We ran r2SCAN-D4//ωB97X-D3(BJ) on the gas-phase dissociation SiMe3F → SiMe2F + CH3 (remark: not checked against measurements) and found that its 0 K bond dissociation energy is 3.74 eV.
When the gas-phase dissociation InMe2(NH2) → InMe(NH2) + CH3 is calculated with B2GP-PLYP-D3(BJ)//ωB97X-D3(BJ) (remark: not checked against measurements), the 0 K bond dissociation energy is 2.67 eV.
We ran PBE0-D3(BJ)//ωB97X-D3(BJ) on the reaction HBr(g) → Br(g) + H(g) (remark: not checked against measurements) and found that its 0 K bond dissociation energy is 3.62 eV.
When the gas-phase dissociation GaMe2(NCO) → GaMe2 + NCO is calculated with r2SCAN-D4//ωB97X-D3(BJ) (remark: not checked against measurements), the 0 K bond dissociation energy is 4.55 eV.
When the vapor-phase elimination of atomic Cl from SiFClBrI to give SiFBrI is calculated with r2SCAN-D4//ωB97X-D3(BJ) (remark: not checked against measurements), the 0 K bond dissociation energy is 4.48 eV.
We ran PBE0-D3(BJ)//ωB97X-D3(BJ) on the gas-phase dissociation BMe2(AsH3) → BMe(AsH3) + CH3 (remark: not checked against measurements; a ground state's spin is unsure; the neutral has a lower form) and found that its 0 K bond dissociation energy is 3.90 eV.
When the vapor-phase elimination of atomic Cl from BCl₂(NH₃) to give BCl(NH₃) is calculated with B2GP-PLYP-D3(BJ)//ωB97X-D3(BJ) (remark: not checked against measurements), the 0 K bond dissociation energy is 4.35 eV.
We ran B2GP-PLYP-D3(BJ)//ωB97X-D3(BJ) on the gas-phase dissociation ZrMeF3 → ZrMeF2 + F (remark: not checked against measurements) and found that its 0 K bond dissociation energy is 6.86 eV.
When the gas-phase dissociation CuCp(NCMe) → CuCp + MeCN (NCMe: acetonitrile) is calculated with r2SCAN-D4//ωB97X-D3(BJ) (remark: not checked against measurements), the 0 K bond dissociation energy is 1.92 eV.
When the vapor-phase elimination of atomic F from CFClI to give CClI is calculated with PBE0-D3(BJ)//ωB97X-D3(BJ) (remark: not checked against measurements), the 0 K bond dissociation energy is 4.41 eV.
When the gas-phase dissociation Nb(NMe2)5 → Nb(NMe2)4 + NMe2 is calculated with ωB97M-V//ωB97X-D3(BJ) (remark: not checked against measurements), the 0 K bond dissociation energy is 2.07 eV.
We ran B2GP-PLYP-D3(BJ)//ωB97X-D3(BJ) on the gas-phase dissociation GaEtCl → GaEt + Cl (remark: not checked against measurements) and found that its 0 K bond dissociation energy is 3.02 eV.